We ran rev-vdW-DF2 on r²SCAN+rVV10 geometries on one HCl molecule in amorphous SiO2 of low density (at one cell's lowest site, centred 3.21 Å from the nearest atom of the undisturbed glass, closest contact H to O 1.95 Å) (remark: not checked against measurements; the glass is a bond-switching model) and found that its solution energy (from the free gas, negative if bound) is -0.36 eV.
We ran r2SCAN on a substitutional B atom neighboring interstitial C in Si (elemental silicon) (charge +1, C3v symmetry, local vibrational mode: the highest of 2, mainly a stretch of C-B) (remark: the structure may be metastable in r2SCAN) and found that its harmonic wavenumber is 1411 cm-1, its harmonic wavenumber (64-site cell, one k-point) is 1419 cm-1, its harmonic wavenumber (¹³C in place of ¹²C at the defect's C) is 1390 cm-1 and its harmonic wavenumber (¹⁰B in place of ¹¹B at the defect's B) is 1452 cm-1.
When one Kr atom in hydrogen-free a-SiOC containing 9 at.% carbon (Si₄₂C₁₀O₆₄ cell) (at the bottleneck of one simulation cell, within a ring of 10 Si, 1 C and 9 O, centered 2.31 Å from the nearest atom of the unperturbed glass, shortest contact Kr···O 2.62 Å) is calculated with transition-state theory on r²SCAN+rVV10 (remark: not checked against measurements; the glass is a bond-switching model; uncertain by an order of magnitude or more; a real film may be far more permeable), the log10 of the permeability in mol/(m s Pa) (that cell's, dilute gas, 200 °C) is -29.0, the log10 of the permeability in mol/(m s Pa) (that cell's, dilute gas, 400 °C) is -24.6 and the log10 of the permeability in mol/(m s Pa) (that cell's, dilute gas, 900 °C) is -20.2.
When the gas-phase dissociation AlCl2(OH2) → AlCl(OH2) + Cl is calculated with CCSD(T)//ωB97X-D3(BJ) (remark: not checked against measurements), the bond dissociation energy at 0 K is 3.50 eV.
We ran r2SCAN on an O atom (bonded to 1 In and 3 Zn; 3.94 Å from the defect) at interstitial H (charge +1; as a hydroxyl; nearest metals Zn at 2.4 Å, Zn at 2.5 Å, Zn at 2.5 Å, Zn at 2.6 Å and Ga at 2.8 Å) in a-InGaZnO (In:Ga:Zn = 1:3:6) (remark: not checked against measurements; a learned potential made the glass; without the cell's charged background, about 0.2 eV higher per unit of positive charge; with the core hole its sign may differ) and found that its initial-state O 1s binding-energy shift (relative to its element's mean in the defect-free film) is 0.39 eV and its initial-state O 1s binding-energy shift (relative to the same atom without the defect) is 0.15 eV.
We ran LAK on r²SCAN geometries on a Zn atom (bonded to 4 O; 3.73 Å from the defect) at an O vacancy (charge +2; the missing O was bonded to 4 Zn; nearest metals Zn at 2.1 Å, Zn at 2.5 Å, Zn at 2.6 Å, Zn at 2.7 Å and Zn at 3.7 Å) in amorphous In-Zn mixed oxide with a molar In-to-Zn ratio of 1:5 (remark: such values missed their lab check; a learned potential made the glass; includes a lasting rearrangement of the glass) and found that its quadrupole coupling C_Q of ⁶⁷Zn is 22.3 MHz.
When a free-standing 1.51 nm diameter [110] nanowire of Ag (space group Fm-3m) (30 atoms per repeat, 300 K, current along the wire) is calculated with RPBE on rescaled r²SCAN geometries (remark: not checked against measurements), the ballistic conductance (Fermi level shifted by -0.2 eV) is 19.8 G₀, the ballistic conductance (Fermi level shifted by -0.1 eV) is 20.8 G₀, the ballistic conductance (Fermi level shifted by +0.1 eV) is 22.0 G₀ and the ballistic conductance (Fermi level shifted by +0.2 eV) is 21.5 G₀.
We ran HSE06 (relaxed in HSE06) + transition-state theory with r²SCAN prefactors on H interstitial in amorphous In-Zn-O (In:Zn = 2:1) (168-atom supercell, sample 4) (remark: a learned potential made the glass; the activation energy is too high, to judge by measurements) and found that its activation energy of the defect's diffusivity (charge +1, 100 to 400 °C) is 1.36 eV and its log10 of the diffusivity's Arrhenius prefactor in cm²/s (charge +1, 100 to 400 °C) is -1.3.
We ran ωB97M(2)//PBE0-D3(BJ) on the gas-phase reaction RuHI2 → RuI + HI (remark: not checked against measurements; the saddle lies below the separated products) and found that its activation enthalpy at 298 K (one step) is 127.5 kJ/mol.
We ran PBE0-D3(BJ) on the gas-phase reaction [MoBr5]2 → 2 MoBr5 (remark: not checked against measurements; a ground state's spin is unsure) and found that its dissociation enthalpy at 298 K is 54.7 kJ/mol and its reaction entropy at 298 K and 1 bar is 220 J/(mol K).
We ran r²SCAN on r²SCAN+rVV10 geometries on a free-standing (111) film of 8 cation layers cut from rhombohedral (R3) HfO2 (indexed on a 5.1 × 5.1 × 5.1 Å cell, bare, faces named by its polarization as cut) (remark: not checked against measurements; the film left that phase as it relaxed, and what it became depends on the search) and found that its excess energy per surface area (mean of both faces, relative to the crystal) is 0.862 J/m², its energy relative to the bulk monoclinic (P21/c) phase is 351.7 meV per cation and its vacuum level at the polarization's positive face minus that at its negative face is -3.69 eV.
When an inhibitor layer of trimethylamine (bound by NMe3 → C3H8N* + ½ H2) on bare TiN(100) (1.78 nm² cell, 0.6 molecules per nm²) is calculated with r²SCAN+rVV10 (remark: its electronic state is in doubt; this layer may not form), the mean length of the C-Ti bonds to the surface is 2.22 Å, the mean length of the N-Ti bonds to the surface is 2.34 Å, the mean Bader charge of a molecule's largest adsorbed fragment is -0.54 e and the change in the cell's dipole moment from the uninhibited surface (positive if its positive end points outward) is 0.05 e Å.
When oxygen vacancy in 1:1:4 amorphous In-Ga-Zn oxide (In:Ga:Zn cation ratio) (mean across sites, EF at CBM, reservoir ½O₂) is calculated with HSE06 (remark: a learned potential made the glass; not checked against measurements; some of its traps are shallow in r2SCAN, and may ionise in a larger cell), the formation energy (charge 0) is 3.53 eV.
When [Si(OH)₄](aq) (tetrahedrally coordinated, S = 0 state) is calculated with B3LYP-D4/C-PCM with no outer waters, the highest harmonic wavenumber is 3815 cm-1.
We ran HSE06-D3(BJ)//r²SCAN+rVV10 on the reaction Fe* + Al(CH3)3(g) → [1 Al in Fe's place]* + Fe(CH3)3(g) at a top Fe atom (originally bonded to 5 O) on clean α-Fe₂O₃(011̄2) (surface unit cell of 1.35 nm²) (remark: not checked against measurements) and found that its reaction energy of the conversion is -0.44 eV.
When In–O bond cleavage in In(OH)F(H₂O)-OIn(OH)₂(H₂O) (a cluster model of In₂O₃) by HF in aqueous solution (pathway with the entering group first bound to the metal, at 1 M etchant with 3 more explicit waters) is calculated with r²SCAN-D4/SMD//B3LYP-D4 (remark: this method missed its lab check; includes the metal's uptake of water; the metal may hold too few waters; forms with a further bridge, which can be much lower, were left out), the Gibbs energy of the reactant complex relative to the separated reactants (25 °C) is -73.9 kJ/mol, the Gibbs energy of the first transition state relative to the separated reactants (In-F forms, 25 °C) is -52.9 kJ/mol, the Gibbs energy of the intermediate relative to the separated reactants (with the bond whole and a new group other than water on the metal, 25 °C) is -103.0 kJ/mol, the Gibbs energy of the second transition state relative to the separated reactants (In-O breaks, 25 °C) is -62.3 kJ/mol and the Gibbs energy of the product complex relative to the separated reactants (25 °C) is -67.7 kJ/mol.
We ran PBEsol (partly with r²SCAN force constants) on GaN (gallium mononitride) and found that its highest phonon frequency is 21.3 THz, its direction-averaged slow transverse sound speed is 3.94 km/s, its direction-averaged fast transverse sound speed is 4.24 km/s and its direction-averaged longitudinal sound speed is 7.46 km/s.
We ran r²SCAN ΔSCF on an O atom (neighbours Ga at 1.85 Å (which has 4 O), Zn at 2.05 Å (5 O), In at 2.19 Å (4 O), In at 2.39 Å (6 O); 2.62 Å from the defect) at interstitial H (charge -1; as H on metal; nearest metals In at 1.8 Å, Zn at 2.0 Å, In at 2.8 Å, Ga at 2.9 Å and Zn at 3.2 Å) in a-InGaZnO (In:Ga:Zn = 1:3:2) (remark: not checked against measurements; a learned potential made the glass; usually not the lowest form at this charge; without the cell's charged background, about 0.2 eV higher per unit of positive charge) and found that its core-level O 1s binding-energy shift (relative to its element's mean in the defect-free film) is -0.46 eV.
When Ta impurity at the (112̄3) symmetric tilt boundary with [11̄00] tilt axis in hexagonal close-packed Ru (substituted for Ru where the boundary is most open, one solute atom per 0.83 nm² of grain boundary) is calculated with r2SCAN (remark: this method missed its lab check), the segregation energy from a substitutional site in bulk Ru (negative if bound) is -0.85 eV.
We ran LDA on Gd,Ce-codoped t-Hf₀.₅Zr₀.₅O₂ (P42/nmc) with 6.25% Gd and 3.12% Ce on the cation sublattice and 1.56% of O sites vacant for charge compensation (σ = 0, single SQS configuration, Zr₁₅Hf₁₄Gd₂CeO₆₃) (remark: not checked against measurements; 4f levels left out) and found that its calculated band gap (counting any defect levels) is 2.28 eV.
When one Na atom on free-standing pristine monolayer 1H-WSe2 (at the transition state for passing through) is calculated with r²SCAN+rVV10, the distance from the sheet's mid-plane is 0.27 Å, the Bader charge of Na is 0.77 e, the Hirshfeld moment of Na is 0.01 μB, the net spin moment is 1 μB, the shortest Na-W distance is 2.40 Å and the shortest Na-Se distance is 2.42 Å.
We ran optB88-vdW//r²SCAN+rVV10 on the reaction SiH2(NEt2)2 → SiH(NEt2)2* + H* (SiH2(NEt2)2 = bis(diethylamino)silane) on Cu(111) (clean surface) (1.48 nm² surface unit cell) (remark: r2SCAN+rVV10 missed its lab check on barriers) and found that its activation barrier (from the adsorbed state) is 0.11 eV and its transition-state energy (relative to the separated reactants) is -1.08 eV.
When an In atom (neighbours O at 2.08, 2.10, 2.15, 2.23 and 2.25 Å; nearest metal Ga at 3.08 Å; 3.14 Å from the defect) at interstitial H (charge 0; as H on metal; nearest metals Ga at 2.2 Å, Ga at 2.9 Å, In at 3.1 Å, Ga at 3.3 Å and Ga at 3.3 Å) in amorphous In-Ga oxide (In:Ga = 1:5) is calculated with r2SCAN (remark: a learned potential made the glass; the structure isn't a minimum in HSE06; this form is never the stable one in HSE06), the net s spin on the atom (in its PAW sphere) is -0.001 electrons, the net p spin on the atom (in its PAW sphere) is -0.001 electrons and the net d spin on the atom (in its PAW sphere) is 0.000 electrons.
When Mg and W co-doped wurtzite AlN (12.5% and 4.17% of cation sites, respectively) (σ = 0, single SQS configuration, Al₄₀Mg₆W₂N₄₈) is calculated with r²SCAN+rVV10, the effective coordination number of Al is 3.9, the mean bond length of Al is 1.888 Å, the effective coordination number of Mg is 3.9, the mean bond length of Mg is 2.045 Å, the effective coordination number of W is 4.0 and the mean bond length of W is 1.871 Å.